SmCo2B2 (I4/mmm): theory against experiment

Lattice constant c
- calculated, GGA-PBEsol: 9.797 Å
- experiment: 9.671 Å (298 K)

Lattice constant a
- calculated, GGA-PBEsol: 3.53 Å
- experiment: 3.58 Å (298 K)
- experiment: 3.581 Å (298 K)
- experiment: 3.563 Å (298 K)